Relaxed structures from a DFT study of one Kr atom in amorphous Y2Si2O7

They can include metastable forms, forms that only their symmetry keeps from distorting, and reference structures, such as a clean host or a free molecule. Many lattices were held, and may come from another functional. Learned potentials proposed many of the starting structures, and made any amorphous part.

A cell of the film with one added Kr (1 Kr, 70 O, 20 Si and 20 Y atoms), relaxed in r2SCAN+rVV10:
111
Lattice="11.143 0.1058 -0.0613 0.1051 11.2073 -0.0547 -0.059 -0.0543 11.3881" pbc="T T T"
O 6.757 6.301 -0.031
Kr 5.188 10.781 -0.009
O 10.952 0.277 0.089
O 3.332 1.749 0.057
Y 4.845 4.672 0.134
Si 10.181 7.133 0.051
O 10.309 5.58 0.474
O 7.693 1.207 0.828
Y 2.293 8.146 0.901
O 8.092 3.89 0.957
O 2.019 5.893 1.025
O 1.034 2.266 1.176
O 5.626 2.82 1.234
O 9.909 8.176 1.291
Si 2.67 2.134 1.429
O 6.066 8.374 1.387
Y 9.345 10.926 1.375
Si 7.221 2.639 1.453
Si 6.568 6.798 1.5
O 3.123 3.691 1.836
Y 10.235 3.727 1.753
O 5.47 5.789 2.112
O 3.7 9.32 2.211
Si 2.222 5.002 2.358
O 7.927 6.853 2.413
O 3.046 1.11 2.624
O 9.596 1.716 2.593
Si 5.278 9.232 2.554
Si 9.056 7.983 2.682
O 0.803 4.46 2.91
O 1.272 8.314 2.942
O 8.489 9.47 2.948
O 5.876 10.658 3.064
O 0.22 10.975 3.077
O 7.194 2.851 3.155
Y 5.093 1.667 3.319
O 2.982 5.79 3.497
Y 2.233 10.349 3.693
Si 10.407 1.037 3.813
O 9.376 4.385 3.773
O 10.094 7.455 3.808
O 5.49 8.214 3.849
Si 7.965 3.816 4.316
Y 4.886 5.498 4.316
Si 0.453 7.872 4.263
O 0.225 2.1 4.558
O 4.301 3.205 4.595
Y 7.553 10.409 4.772
O 9.453 0.323 4.926
Y 0.152 4.626 4.986
O 6.956 4.905 4.959
O 1.047 6.652 5.195
O 2.334 0.591 5.323
O 6.157 1.188 5.259
O 3.377 8.992 5.329
O 0.592 9.122 5.337
Si 4.929 8.509 5.376
O 8.321 2.728 5.489
Si 1.324 1.728 5.767
O 1.999 3.252 5.939
O 8.825 9.012 5.867
O 5.02 7.048 6.02
O 5.829 9.68 6.005
Si 3.709 3.287 6.122
Si 7.169 1.943 6.289
O 4.242 4.733 6.571
Y 2.044 7.945 6.728
Y 10.476 10.573 6.72
O 10.391 4.062 6.8
O 9.912 6.647 6.847
O 0.397 1.268 7.003
Si 8.948 7.997 7.117
O 7.582 0.69 7.22
O 3.95 2.094 7.177
O 6.5 3.111 7.268
Y 6.226 5.595 7.331
Y 5.292 11.191 7.532
Si 9.803 5.264 7.716
O 7.534 7.503 7.693
O 1.251 9.641 8.096
O 8.277 5.029 8.165
O 9.82 8.877 8.154
O 2.464 6.505 8.436
Y 10.347 2.428 8.506
O 3.614 8.721 8.55
O 3.285 0 8.775
O 9.853 0.316 8.796
Si 6.574 2.88 8.907
O 5.297 6.802 8.943
O 6.53 10.05 8.902
O 10.658 5.018 9.1
Si 2.559 9.9 9.079
Si 3.768 7.187 9.188
O 5.686 1.585 9.276
O 8.126 2.602 9.322
Y 3.229 2.141 9.384
Y 7.773 0.339 9.731
O 6.116 4.223 9.661
O 1.036 1.816 9.795
Y 7.085 8.177 9.77
Y 10.817 9.766 9.892
O 3.132 4.2 10.15
Y 1.455 5.495 10.22
O 8.965 7.092 10.322
Y 8.46 4.81 10.427
O 2.023 9.656 10.577
O 3.465 7.051 10.768
O 8.723 9.901 10.838
O 0.378 7.548 10.879
O 10.166 2.791 10.964
Si 0.236 1.62 11.202

A cell of the film with one added Kr (1 Kr, 70 O, 20 Si and 20 Y atoms), relaxed in r2SCAN+rVV10:
111
Lattice="11.143 0.1058 -0.0613 0.1051 11.2073 -0.0547 -0.059 -0.0543 11.3881" pbc="T T T"
O 10.631 0.305 0.004
Y 4.765 4.864 0.045
O 6.685 6.327 0.061
Si 10.204 7.165 0.101
O 3.402 1.438 0.177
O 7.512 1.293 0.513
O 10.317 5.596 0.516
Kr 1.923 9.916 0.628
O 8.082 3.876 0.966
O 1.997 5.483 1.061
O 1.02 2.035 1.18
O 5.555 3.095 1.244
O 6.278 8.68 1.188
Si 7.102 2.646 1.304
O 9.998 8.248 1.324
Y 8.992 10.993 1.276
Si 2.637 1.809 1.494
Si 6.583 7.043 1.506
Y 10.219 3.631 1.712
Y 3.084 7.378 1.933
O 3.085 3.311 2.087
O 5.248 6.386 2.18
Si 2.159 4.625 2.411
O 7.955 6.998 2.389
O 4.039 9.361 2.462
Si 5.63 9.548 2.477
O 9.719 1.511 2.556
O 3.047 0.866 2.744
Si 9.14 8.083 2.713
O 6.173 11.034 2.771
O 7.261 2.425 2.967
O 0.737 4.242 3.014
O 8.62 9.585 2.978
O 1.458 8.141 3.161
O 0.468 10.853 3.321
Y 4.939 1.901 3.369
O 2.972 5.637 3.35
O 9.296 4.179 3.663
Si 10.51 0.891 3.834
O 6.196 8.641 3.754
O 10.132 7.515 3.862
Y 2.394 10.228 3.918
Si 7.883 3.529 4.066
O 6.74 4.581 4.332
Y 4.893 5.552 4.349
Si 0.518 7.742 4.416
O 0.242 2.027 4.583
O 4.178 3.422 4.783
O 3.859 7.952 4.83
Y 7.596 10.539 4.78
O 9.541 0.266 4.988
Y 11.051 4.573 4.959
O 0.981 6.384 5.219
Si 5.4 8.355 5.184
O 5.871 1.294 5.296
O 2.467 0.659 5.44
O 8.146 2.624 5.397
O 0.843 8.905 5.533
Si 1.346 1.734 5.806
O 5.975 6.965 5.77
O 1.816 3.355 5.95
O 8.729 9.06 5.933
O 5.776 9.726 5.915
Si 3.466 3.65 6.234
Si 6.927 2.05 6.282
O 3.805 5.262 6.487
Y 2.534 7.291 6.563
O 9.668 6.594 6.759
Y 10.634 10.456 6.755
O 10.122 3.997 6.851
O 0.425 1.247 7.03
O 7.316 0.794 7.218
O 6.403 3.318 7.223
Si 8.858 8.014 7.159
O 3.355 9.216 7.18
O 3.782 2.651 7.419
Y 5.168 11.147 7.443
Si 9.65 5.276 7.732
Y 6.144 5.871 7.653
O 7.493 7.663 7.938
O 9.896 8.778 8.123
O 8.14 5.164 8.271
Y 10.307 2.356 8.488
O 1.086 9.861 8.482
Si 2.686 9.892 8.497
O 3.217 0.145 8.631
O 9.674 0.291 8.676
O 2.464 6.77 8.747
Si 6.489 3.024 8.867
O 6.269 10.16 9.009
O 10.576 5.09 9.073
O 5.114 7.167 9.072
O 5.609 1.73 9.253
O 8.047 2.727 9.274
Y 3.239 2.105 9.537
Y 7.614 0.447 9.614
O 6.018 4.381 9.621
Si 3.639 7.472 9.661
O 0.999 1.715 9.822
O 3.318 9.05 9.762
Y 10.618 9.682 9.914
Y 6.983 8.388 9.99
O 3.061 4.185 10.209
Y 1.348 5.522 10.302
Y 8.453 4.897 10.485
O 8.88 7.172 10.486
O 0.332 7.522 10.788
O 8.482 9.933 10.761
O 10.186 2.853 10.947
Si 0.148 1.565 11.184
O 3.577 6.871 11.166

A cell of the film with one added Kr (1 Kr, 70 O, 20 Si and 20 Y atoms), relaxed in r2SCAN+rVV10:
111
Lattice="11.143 0.1058 -0.0613 0.1051 11.2073 -0.0547 -0.059 -0.0543 11.3881" pbc="T T T"
Si 0.451 1.443 0.086
Si 10.301 7.051 0.056
O 11.18 11.25 0.224
O 5.53 2.905 0.383
O 10.205 5.476 0.363
O 7.579 1.165 0.668
O 7.997 3.832 0.74
O 1.98 5.696 0.927
O 3.381 1.152 0.955
Si 6.965 2.625 1.064
Y 2.456 7.866 1.117
O 9.896 8.066 1.284
Si 6.635 7.023 1.417
O 6.137 8.607 1.35
Y 9.32 10.901 1.404
O 0.949 2.04 1.555
Y 10.062 3.6 1.659
O 5.518 5.971 1.891
Si 2.542 2.012 2.009
O 2.963 3.588 1.951
O 3.76 9.403 2.307
Si 2.042 4.946 2.453
O 7.87 6.921 2.465
O 0.358 4.83 2.565
Si 5.343 9.367 2.594
O 9.436 1.567 2.719
O 6.682 2.92 2.727
Si 9.082 7.965 2.693
O 1.175 8.269 2.932
O 3.032 6.153 3.029
O 8.589 9.47 3.005
O 0.185 10.91 3.128
O 5.974 10.747 3.187
O 2.861 1.239 3.42
O 9.028 4.067 3.643
Y 4.998 1.579 3.763
O 10.035 7.344 3.837
O 5.596 8.246 3.817
Y 2.138 10.173 3.817
Si 10.401 0.971 3.882
Si 7.541 3.616 4.029
Y 4.919 5.786 4.029
O 1.878 4.112 4.054
Si 0.416 7.736 4.259
O 4.412 3.571 4.458
O 0.203 2.076 4.597
Y 10.934 4.699 4.641
O 6.814 4.809 4.842
O 7.418 2.204 4.916
O 0.966 6.421 5.023
Y 7.83 10.384 4.951
O 9.613 0.308 5.139
Si 3.002 3.932 5.164
Si 5.104 8.498 5.383
O 0.737 8.858 5.4
O 3.528 8.865 5.369
O 1.719 0.097 5.662
Si 1.224 1.603 5.846
O 5.254 1.25 5.949
O 3.288 5.363 5.858
O 9.047 8.93 5.866
O 5.279 7.011 5.97
O 2.335 2.741 6.051
O 6.006 9.623 6.058
Si 6.728 1.831 6.34
Y 2.351 7.299 6.441
O 10.469 4.028 6.687
Y 10.95 10.546 6.804
O 10.169 6.659 6.955
O 7.434 0.582 7.067
O 0.34 1.415 7.165
O 6.698 3.189 7.248
Si 9.188 7.998 7.168
Y 6.51 5.694 7.274
Si 10.01 5.196 7.679
O 7.729 7.537 7.7
Y 5.317 10.912 7.748
Kr 3.946 3.641 7.92
O 8.458 5.069 8.083
O 9.966 8.94 8.201
O 1.405 9.739 8.315
O 2.644 6.559 8.526
O 3.864 8.844 8.694
Y 10.588 2.389 8.783
O 9.99 0.295 8.919
Si 6.754 2.937 8.893
O 5.416 6.773 8.882
O 3.428 0.097 9.078
O 10.818 4.847 9.076
O 5.844 1.629 9.2
Si 3.94 7.284 9.24
O 6.584 10.1 9.178
O 8.293 2.642 9.311
Si 2.707 9.927 9.273
O 6.338 4.355 9.537
Y 7.945 0.378 9.773
Y 7.376 8.259 9.816
Y 11 9.664 9.997
O 1.352 1.681 10.209
Y 1.588 5.388 10.24
O 9.232 7.128 10.187
Y 8.502 4.924 10.328
Y 3.715 1.873 10.441
O 3.202 4.012 10.471
O 2.223 9.518 10.749
O 3.713 6.98 10.821
O 8.785 9.859 10.863
O 0.539 7.449 10.997
O 10.254 2.463 11.106
Y 4.923 4.97 11.282
O 6.907 6.52 11.287

A cell of the film with one added Kr (1 Kr, 70 O, 20 Si and 20 Y atoms), relaxed in r2SCAN+rVV10:
111
Lattice="11.143 0.1058 -0.0613 0.1051 11.2073 -0.0547 -0.059 -0.0543 11.3881" pbc="T T T"
O 7.09 6.553 -0.033
Si 10.312 6.977 0.053
O 0.132 11.155 0.236
Y 4.608 4.699 0.26
O 10.191 5.398 0.312
O 3.218 1.167 0.678
O 7.664 1.156 0.803
O 2.223 5.502 0.79
O 8.028 3.824 0.891
Y 2.489 7.805 1.081
O 5.536 2.762 1.163
O 9.893 7.961 1.298
O 6.08 8.535 1.312
O 0.935 2.179 1.398
Si 7.133 2.591 1.389
Si 6.639 6.972 1.449
Y 9.448 10.916 1.441
Y 10.135 3.674 1.698
Si 2.518 2 1.837
O 3.079 3.556 1.92
O 5.573 5.889 1.962
O 3.703 9.424 2.209
Si 2.123 4.961 2.418
O 0.461 4.969 2.526
Si 5.289 9.391 2.488
O 7.832 6.965 2.562
O 9.465 1.668 2.681
Si 9.085 7.965 2.715
O 3.091 6.216 2.91
O 1.207 8.341 2.911
O 8.611 9.494 2.966
O 5.918 10.796 2.993
O 7.075 2.846 3.104
O 0.172 11.01 3.136
O 2.866 1.218 3.209
Y 5.038 1.773 3.38
O 9.188 4.357 3.663
O 5.531 8.345 3.782
Y 2.155 10.288 3.794
Si 10.356 1.061 3.88
O 10.079 7.413 3.869
O 2 4.225 4.007
Y 4.93 5.831 4.084
Si 7.823 3.788 4.285
Si 0.456 7.845 4.253
O 0.122 2.204 4.558
O 4.374 3.522 4.624
Y 11.07 4.825 4.698
Y 7.655 10.501 4.787
O 6.852 4.941 4.9
O 9.504 0.365 5.076
O 1.061 6.582 5.081
O 6.125 1.264 5.229
Si 2.982 4.066 5.263
Si 5.051 8.584 5.346
O 3.471 8.928 5.375
O 0.691 9.026 5.358
O 8.167 2.784 5.54
O 1.816 0.39 5.568
Si 1.092 1.779 5.846
O 5.315 7.118 5.93
O 8.929 9.068 5.861
O 3.375 5.451 5.973
O 5.934 9.735 6.02
O 1.914 3.169 6.156
Si 7.039 1.97 6.374
Y 2.279 7.523 6.622
O 10.354 4.118 6.664
Y 10.776 10.556 6.764
O 10.021 6.708 6.917
O 0.176 1.409 7.103
Kr 3.919 1.834 7.109
Si 9.068 8.075 7.121
Y 6.472 5.7 7.174
O 7.4 0.699 7.318
O 6.386 3.166 7.388
Si 9.882 5.255 7.681
O 7.635 7.609 7.689
Y 5.488 10.745 7.92
O 8.339 5.091 8.148
O 1.431 9.418 8.127
O 9.883 8.977 8.174
O 2.661 6.446 8.59
O 3.913 8.631 8.645
Y 10.399 2.439 8.699
O 9.978 0.288 8.947
O 5.488 6.63 8.851
O 3.483 11.044 8.918
Si 6.541 2.883 9.038
O 10.742 4.857 9.036
Si 2.689 9.663 9.154
O 8.139 2.648 9.323
Si 4.022 7.081 9.28
O 5.724 1.531 9.421
O 6.616 10.059 9.439
Y 7.961 0.409 9.931
O 6.132 4.168 9.904
Y 7.42 8.169 9.878
O 1.182 1.759 10.031
Y 10.957 9.602 9.981
Y 3.452 1.716 10.117
O 3.206 3.857 10.136
Y 1.545 5.252 10.127
O 9.298 7.115 10.152
Y 8.348 4.862 10.406
O 2.164 9.361 10.633
O 3.867 6.887 10.876
O 8.889 9.848 10.929
O 0.582 7.324 11.047
O 10.124 2.441 11.074
Si 0.311 1.432 11.361

A cell of the film (70 O, 20 Si and 20 Y atoms), relaxed in r2SCAN+rVV10:
110
Lattice="11.143 0.1058 -0.0613 0.1051 11.2073 -0.0547 -0.059 -0.0543 11.3881" pbc="T T T"
O 3.379 2.125 0.045
O 10.89 0.258 0.071
O 0.861 7.314 0.082
Y 4.467 4.317 0.217
Si 10.42 7.108 0.218
O 10.114 5.547 0.48
O 7.666 1.143 0.905
O 2.402 5.114 0.973
O 1.01 2.198 1.148
O 7.979 3.787 1.092
O 6.211 8.549 1.237
Si 6.718 6.959 1.278
Si 2.622 1.962 1.443
Y 2.683 7.413 1.419
O 9.869 8.144 1.373
O 5.523 2.714 1.508
Y 9.42 10.912 1.467
Si 7.124 2.517 1.618
O 5.557 5.908 1.683
Y 10.163 3.691 1.772
O 3.803 9.22 2.167
O 3.045 0.726 2.363
O 3.064 3.239 2.413
Si 5.387 9.335 2.446
O 7.826 6.914 2.517
O 9.671 1.69 2.696
Si 2.229 4.688 2.708
O 0.585 4.781 2.721
Si 9.022 7.991 2.763
O 1.282 8.239 2.951
O 8.514 9.502 3.03
O 5.881 10.763 3.047
O 3.202 5.959 3.138
O 0.277 10.966 3.153
O 7.142 2.632 3.328
Y 4.745 1.752 3.565
Y 2.296 10.224 3.619
O 5.635 8.262 3.716
O 9.269 4.182 3.812
Si 10.523 1.048 3.918
Y 5.264 5.728 3.909
O 10.072 7.418 3.867
Si 0.444 7.879 4.277
Si 7.89 3.64 4.438
O 2.029 4.182 4.462
O 0.396 2.08 4.678
O 4.5 3.681 4.805
Y 11.074 4.859 4.835
Y 7.586 10.558 4.788
O 9.535 0.383 5.043
O 6.995 4.877 4.972
O 2.644 0.692 5.093
O 1.017 6.633 5.156
Si 5.086 8.48 5.266
O 3.512 8.849 5.289
O 0.68 9.132 5.282
O 5.861 1.219 5.424
Si 3.152 4.088 5.634
O 8.097 2.651 5.734
Si 1.574 1.633 5.826
O 5.332 6.981 5.783
O 8.86 9.015 5.782
O 5.955 9.615 5.996
Si 6.841 1.948 6.481
O 3.338 5.425 6.469
O 2.452 2.861 6.56
Y 2.31 7.521 6.646
Y 10.627 10.448 6.707
O 10.316 4.082 6.765
O 9.919 6.671 6.91
O 0.604 1.077 7.002
Si 8.924 8.027 7.052
Y 6.267 5.678 7.291
O 7.283 0.679 7.391
O 6.171 3.187 7.418
O 7.515 7.535 7.635
Si 9.796 5.264 7.767
Y 5.381 10.745 7.818
O 1.285 9.373 7.918
O 9.6 9.001 8.158
O 8.262 5.095 8.259
O 3.158 0.035 8.377
Y 10.373 2.354 8.365
O 2.39 6.742 8.726
O 3.79 8.828 8.689
O 9.866 0.317 8.777
O 5.227 6.709 8.818
Si 2.507 9.907 8.882
Si 6.388 2.874 9.054
O 10.678 4.902 9.103
O 5.437 1.578 9.282
Y 3.095 2.077 9.296
O 7.99 2.585 9.29
O 6.556 10.031 9.347
Si 3.832 7.261 9.354
O 0.965 1.857 9.806
O 3.161 4.162 9.766
Y 7.639 8.25 9.81
Y 7.85 0.396 9.889
Y 10.871 9.63 9.923
O 6.094 4.138 9.998
Y 1.487 5.39 10.233
O 9.727 7.486 10.194
O 1.906 9.941 10.347
Y 8.437 4.618 10.499
O 3.695 6.987 10.93
O 8.806 9.926 10.917
O 10.051 2.748 10.985
Si 0.144 1.596 11.188
O 7.317 6.556 11.244

A cell of the film with one added Kr (1 Kr, 70 O, 20 Si and 20 Y atoms), relaxed in r2SCAN+rVV10:
111
Lattice="11.1059 0.0941 0.065 0.0935 11.8725 0.4058 0.0668 0.4114 10.7812" pbc="T T T"
O 4.486 0.725 0.07
O 8.86 6.023 0.47
O 9.455 2.784 0.594
Si 3.223 4.047 0.627
O 0.119 7.079 0.72
O 2.281 2.742 0.823
O 4.807 3.801 0.83
O 8.788 8.672 0.847
O 4.459 10.173 0.797
Si 7.986 3.04 1.148
Si 10.384 5.798 1.08
O 0.808 0.43 1.165
O 6.968 1.814 1.305
Si 1.174 10.691 1.527
Si 5.206 11.448 1.505
Y 6.244 5.357 1.594
O 6.78 11.127 1.562
O 2.641 5.234 1.655
Si 3.021 6.823 1.77
O 11.028 9.799 1.998
O 4.634 7.045 2.055
Y 8.737 10.452 2.207
O 7.83 4.021 2.435
O 4.695 0.163 2.573
Y 2.509 0.962 2.594
O 2.365 10.555 2.603
O 10.203 5.655 2.656
O 2.194 7.773 2.783
O 9.237 0.445 2.866
Y 11.119 7.65 3.224
Y 6.796 0.962 3.307
O 3.159 2.909 3.421
O 0.403 1.895 3.532
O 5.151 4.833 3.565
O 7.371 6.566 3.623
O 9.132 8.68 3.581
Si 10.049 1.346 3.918
O 1.196 5.659 4.08
Si 4.457 3.52 4.182
Y 8.886 4.723 4.287
O 7.218 10.762 4.277
O 8.967 2.488 4.379
Y 2.851 9.327 4.359
O 5.49 2.295 4.481
Si 8.26 7.67 4.455
Y 5.282 6.834 4.582
O 4.994 9.197 4.642
Y 1.43 3.53 4.729
O 2.426 11.511 5.002
O 3.242 7.018 5.253
Si 6.366 9.842 5.253
O 10.142 0.583 5.401
Si 1.715 6.495 5.351
O 9.3 6.807 5.356
O 0.781 7.853 5.411
O 7.198 8.407 5.465
O 3.802 3.832 5.67
O 10.562 4.18 5.938
O 7.601 4.085 6.016
O 7.089 1.027 6.453
O 1.5 2.295 6.503
O 5.6 5.841 6.508
O 1.59 5.355 6.551
Si 2.383 11.298 6.587
Y 4.898 1.961 6.653
Y 8.936 2.362 6.683
O 2.679 9.62 6.694
O 6.114 10.563 6.702
O 9.87 10.005 6.917
Si 6.77 4.896 7.147
Si 10.493 11.449 7.056
Y 10.113 7.908 7.217
O 0.954 11.337 7.338
Si 0.098 4.474 7.377
O 3.423 12.161 7.423
Y 3.722 5.07 7.621
Si 6.674 11.655 7.802
O 9.745 0.491 7.863
Si 1.99 2.458 8.014
O 5.865 3.776 7.977
O 7.783 5.707 8.076
O 3.025 7.212 8.108
Si 2.566 8.772 8.128
O 3.577 2.758 8.243
O 10.097 3.493 8.241
O 10.776 5.992 8.196
Kr 6.074 8.151 8.161
O 5.439 0.482 8.329
O 1.322 3.93 8.46
O 0.981 8.586 8.649
O 7.746 11.038 8.86
O 1.54 1.388 9.131
O 3.537 9.645 9.091
O 7.928 1.75 9.186
O 9.162 8.14 9.297
Y 9.084 4.882 9.523
Si 8.747 12.182 9.539
Y 1.49 6.497 9.73
Y 3.4 11.792 9.753
O 3.195 5.118 9.898
Y 5.934 2.601 10.007
Y 10.795 9.623 10.472
Y 0.454 2.592 10.683
O 7.302 4.331 10.72
Si 8.33 7.913 10.686
Y 4.809 8.718 10.723
O 1.571 10.692 10.772
O 9.565 11.563 10.768
O 11.155 5.129 10.883
O 6.753 7.592 10.896
O 2.902 7.754 11.015

A cell of the film with one added Kr (1 Kr, 70 O, 20 Si and 20 Y atoms), relaxed in r2SCAN+rVV10:
111
Lattice="11.1059 0.0941 0.065 0.0935 11.8725 0.4058 0.0668 0.4114 10.7812" pbc="T T T"
O 8.461 8.926 0.504
Si 3.174 4.118 0.558
O 4.771 3.837 0.688
O 8.663 6.2 0.744
O 9.521 2.684 0.828
O 2.177 2.847 0.816
O 11.137 7.235 0.921
O 0.55 0.615 0.974
O 6.919 1.843 1.119
Si 8.011 3.028 1.095
Si 10.257 5.875 1.137
O 4.416 10.023 1.208
Si 0.923 10.891 1.257
Si 5.209 11.457 1.422
Y 6.268 5.375 1.486
O 2.686 5.335 1.606
Si 3.135 6.922 1.734
O 10.898 9.892 1.698
O 6.74 11.159 1.824
O 4.763 7.081 1.96
Y 8.792 10.47 2.065
O 4.471 0.167 2.43
Y 2.257 1.161 2.413
O 7.74 3.959 2.421
O 2.106 10.833 2.358
O 10.26 5.498 2.682
O 2.454 7.825 2.919
O 9.126 0.379 2.987
Y 6.792 0.948 3.163
O 9.131 8.519 3.21
Y 0.164 7.368 3.298
O 5.133 4.797 3.371
O 3.126 2.887 3.481
Y 3.643 9.938 3.491
O 7.267 6.572 3.654
O 0.319 1.717 3.75
Si 9.899 1.27 4.085
Si 4.505 3.526 4.102
Y 8.789 4.664 4.221
O 1.271 5.578 4.164
O 5.514 2.262 4.348
Si 8.33 7.642 4.283
Y 5.076 6.785 4.428
O 8.84 2.451 4.485
Kr 0.189 10.083 4.523
O 5.289 9.019 4.719
Y 1.428 3.442 4.843
O 6.969 11.065 4.767
O 9.461 6.739 5.037
O 2.926 11.536 4.992
Si 1.718 6.316 5.548
O 7.746 8.584 5.495
Si 6.541 9.733 5.518
O 9.827 0.515 5.593
O 4.03 3.9 5.624
O 3.285 6.617 5.572
O 0.691 7.531 5.742
O 10.581 3.898 6.091
O 7.587 4.175 6.092
Y 4.459 1.689 6.28
O 5.744 6.166 6.387
O 2.103 2.204 6.52
Si 2.522 11.114 6.505
O 1.583 5.044 6.614
O 2.538 9.473 6.614
Y 8.835 2.48 6.858
O 1.055 11.56 7.042
Si 6.911 5.294 7.076
Y 9.928 7.817 7.126
O 6.26 9.996 7.092
O 6.147 0.785 7.21
Si 10.569 11.545 7.257
Si 0.095 4.431 7.465
Y 3.926 5.251 7.492
O 3.571 11.79 7.536
O 8.117 6.235 7.602
O 10.098 10.055 7.567
O 9.963 0.722 8.038
Si 2.434 8.678 8.05
Si 2.275 2.494 8.101
O 10.861 6.024 8.127
O 2.943 7.144 8.127
Si 6.441 11.16 8.234
O 3.883 2.843 8.252
O 6.101 4.5 8.261
O 9.931 3.688 8.425
O 1.226 3.706 8.503
O 0.91 8.509 8.688
O 7.967 11.132 8.82
O 7.883 1.875 9.034
Si 8.682 0.474 9.131
O 3.359 9.52 9.051
O 1.823 1.412 9.181
Y 8.969 5.371 9.393
O 9.24 7.835 9.371
O 5.54 10.739 9.498
O 3.061 5.124 9.83
Y 1.453 6.602 9.818
Y 3.35 11.603 9.751
Y 5.888 2.842 9.871
Y 10.627 9.683 10.216
Y 0.298 2.739 10.456
O 6.659 7.493 10.478
Y 4.881 8.851 10.496
O 1.393 10.82 10.543
O 4.737 1.01 10.6
Si 8.202 7.949 10.624
O 7.437 4.402 10.676
O 10.901 5.281 10.78
O 9.508 11.789 10.834
O 2.927 7.886 11.026

A cell of the film with one added Kr (1 Kr, 70 O, 20 Si and 20 Y atoms), relaxed in r2SCAN+rVV10:
111
Lattice="11.1059 0.0941 0.065 0.0935 11.8725 0.4058 0.0668 0.4114 10.7812" pbc="T T T"
O 6.716 7.567 0.31
O 9.546 2.593 0.64
O 4.829 3.944 0.648
Si 3.209 4.073 0.605
O 8.738 6.25 0.739
O 8.888 9.034 0.675
O 0.094 7.15 0.776
O 2.358 2.726 0.952
Si 8.105 3.004 1.105
Si 10.32 5.89 1.114
O 6.942 1.885 1.166
O 4.306 10.264 1.168
O 0.835 0.52 1.336
Si 5.274 11.533 1.496
Y 6.407 5.427 1.647
O 2.666 5.25 1.658
O 6.811 11.126 1.735
Si 3.088 6.844 1.772
Si 1.123 10.771 1.776
O 4.685 7.032 2.128
O 10.962 9.906 2.142
Y 8.766 10.461 2.389
O 4.719 0.427 2.47
O 7.962 3.861 2.485
O 9.125 0.636 2.75
Y 2.616 1.022 2.667
O 10.314 5.598 2.668
O 2.25 7.825 2.77
O 2.201 10.663 2.972
Y 6.862 1.016 3.216
Y 0.09 7.505 3.256
O 9.127 8.569 3.436
O 5.252 4.802 3.489
O 7.356 6.525 3.467
O 3.26 2.879 3.578
O 11.06 2.466 3.714
Si 9.908 1.336 3.99
O 1.287 5.684 4.113
Si 4.622 3.537 4.211
Y 9.215 4.418 4.253
Si 8.318 7.51 4.313
O 5.623 2.278 4.538
Y 5.33 6.877 4.47
Y 2.966 9.316 4.456
O 7.299 10.841 4.488
O 5.121 9.213 4.639
O 8.671 2.085 4.789
Y 1.505 3.605 4.832
O 9.451 6.682 5.118
O 3.308 7.119 5.208
Si 6.507 9.743 5.344
O 2.864 11.783 5.292
O 10.592 12.007 5.329
Si 1.814 6.503 5.411
O 7.334 8.285 5.385
O 0.809 7.803 5.498
O 4.018 3.879 5.691
O 7.642 4.339 5.761
O 10.69 4.073 5.989
Y 4.312 1.651 6.298
O 5.611 5.974 6.444
O 1.962 2.137 6.477
O 1.854 5.288 6.501
O 2.544 9.622 6.706
Si 2.38 11.3 6.76
Si 10.467 11.444 6.844
Si 6.955 5.213 6.929
O 9.895 9.964 6.919
O 6.241 10.14 6.891
Y 8.011 2.434 6.956
Y 9.947 7.835 7.143
O 6.18 0.806 7.161
O 9.499 0.658 7.365
O 0.886 11.443 7.362
Y 3.764 5.122 7.524
Si 10.848 4.397 7.556
O 8.015 6.245 7.583
O 3.451 11.896 7.795
O 6.481 4.019 8
O 2.853 7.194 8.035
Si 2.085 2.43 8.064
O 10.82 5.953 8.101
Si 2.387 8.736 8.122
O 3.684 2.862 8.212
O 9.504 3.717 8.212
Si 6.422 11.137 8.188
O 0.964 3.611 8.386
O 0.808 8.561 8.637
O 7.913 10.944 8.841
O 7.858 1.642 9.123
O 1.712 1.394 9.235
Kr 5.491 6.626 9.221
O 3.221 9.556 9.197
Si 8.859 12.192 9.298
Y 8.9 5.454 9.401
O 9.11 7.911 9.372
O 5.454 10.72 9.389
Y 1.43 6.556 9.768
O 2.908 4.978 9.852
Y 5.992 2.803 9.979
Y 3.354 11.661 9.977
O 9.984 11.771 10.339
Y 10.927 9.764 10.474
O 4.821 1.087 10.634
Y 0.487 2.6 10.739
O 7.48 4.448 10.751
O 10.923 5.252 10.784
Si 8.347 8.141 10.797
Y 4.834 9 10.751
O 3 7.726 11.007
O 1.639 10.714 11.071
